Computed values

Compound  Symmetry  System  Theory  Remark  Result
an N dangling bond (backed by two Si and one Ga) with added F near the interface of Si3N4 on the polar faces of GaN  -  1.3 Å into the amorphous Si3N4 from interface 1, the Ga face, (0001), of GaN against Si3N4  HSE06  one site in one model; the carrier is trapped on other atoms nearby; the site was built around H, so may be tight; a lower structure may be missing; the passivant also bonds to other atoms; not checked against measurements  detachment energy of fluorine as a free atom, with the charge state staying at 0 1.71 eV
α-cristobalite SiO2(101) with a single-silanol density of 4.9 nm⁻²  -  band of the skeletal bend at CH bonded to two C and Ir (mixed with the antisymmetric Ir-C stretch of CH bonded to two C and Ir; the 2nd highest in wavenumber of 4 such; 2 modes per cell) at the reacting site after the step O-H* + Ir(MeCp)(chd) → O-Ir(chd)* + MeCpH (chd = 1,3-cyclohexadiene), supercell cross-section 1.6 nm²  rev-vdW-DF2  such values missed their lab check in r2SCAN+rVV10; the product may have lower forms; less sure, as it couples to atoms that were held  harmonic band position averaged over modes with intensities as weights 600 1/cm
hydroxylated MgO(111), with 13.1 bridging OH per nm²  -  band of the rock of CH3 bonded to N (the highest in wavenumber of 3 such; 3 modes per cell) at the reacting site after the step O-H* + Hf(NMe2)4 → O-Hf(NMe2)3* + HNMe2, supercell cross-section 0.9 nm²  PBEsol  such values missed their lab check in r2SCAN+rVV10; the product may have lower forms  harmonic band position averaged over modes with intensities as weights 1212 1/cm
alpha-Al2O3  R-3c  Ge on Al's site next to Zr on Al's site, charge -1, spin 1/2, about C3 symmetry, nucleus: O with 4 Al at 1.86 to 1.98 Å, 3.03 Å from the atom with the most spin, mean of 3 alike  r2SCAN on HSE06 geometries  -  nuclear quadrupole coupling constant of ¹⁷O 2.16 MHz; Voronoi spin population of the atom 0.027 electrons